First-principles data

hexagonal BaAl₂Fe₂O₇ [P6₃/m], at 4.5 gigapascals
functional: DFT-PBEsol
bulk modulus K: 163 GPa